Computed values

PBEsol+D3(BJ) predicts that Ba₂Ca₂Cd₂AsPBi₂ (space group #8) (remark: doubtful: it includes the strain energy of another functional's geometry) has a formation energy referenced to the Cmc21 phases of BaCaCdAsBi and BaCaCdPBi of 0.576 meV/atom.